| formula | system | method | remark | nuclear quadrupole coupling constant C_Q of ¹⁷O [MHz] | EFG tensor asymmetry |
|---|---|---|---|---|---|
| amorphous InGaZnO4 | O atom (bonded to 1 Ga and 2 Zn; 3.00 Å from the defect) at interstitial H (charge -1; as a hydroxyl; nearest metals Zn at 2.3 Å, Zn at 2.5 Å, Zn at 2.6 Å, In at 2.7 Å and Ga at 3.3 Å) | r²SCAN | such values missed their lab check; a learned potential made the glass; it may ionize in a larger cell; metals trap two of the electrons, and in HSE06 such forms are almost never as stable as charge +1 | 5.05 | 0.36 |